First-principles data

orthorhombic NiTeO3 (space group Pbca)
functional: r2SCAN+U
volume per atom: 14.1 Å^3/atom

CuNbF8 (space group P21/c)
functional: r2SCAN+rVV10
largest atom-resolved magnetic moment: 1.20 Bohr magnetons
saturation magnetization: 0.00 T
energy of the lowest non-ferromagnetic order relative to the ferromagnetic state: -41 meV per magnetic atom

tetragonal ScOF (space group P42/m)
functional: r2SCAN+rVV10
magnetic moment per atom: 0.00 μB per atom

monoclinic Li4BaCa2Si2N6 (space group C2/m)
functional: DFT-r2SCAN
volume per atom: 12.6 Å^3/atom

tetragonal Nb2S (space group P4/nmm)
functional: r2SCAN+rVV10
volume per atom: 17.2 Å^3/atom

Pb2ThO4 (space group I4/mmm)
functional: r2SCAN+rVV10
volume per atom: 17.6 Å^3/atom

orthorhombic ZrSnO4 (space group P21212)
functional: DFT-PBEsol
formation energy from the elements: -2.58 eV per atom

monoclinic K3Er2IrS6 (space group C2/m), (10-1) surface plane
functional: DFT-r2SCAN
surface energy: 0.45 J m-2